Q: What does r²SCAN+D3(BJ) give for a neutral S antisite on the Se site (S<sub>Se</sub>) (site 7 of 7) in In8 S1 Se7 (space group P3m1) (periodic cell with 48 atoms)?
A: The mean outward shift of the defect site's first shell of neighbours is -0.051 Å and the largest shift of a host atom is 0.052 Å.